formula, symmetry, method, calculated bandgap energy [eV]
MgCr3HfN5, P-1, r2SCAN, 1.31
BaPbO2, Pmn21, HSE06, 2.88
Li2Ga7, C2/m, r2SCAN, 0.17
Ti2CrC2N, P-3m1, r2SCAN, 0.12